Computed values

Compound & Space group & Theory & Result \\
\hline
trigonal La2O2Se & No. 164 & HSE06 & calculated min. direct gap 3.63 eV \\
orthorhombic Ba2Be2HfO6 & No. 21 & r²SCAN & volume per atom 14 Å³ per atom \\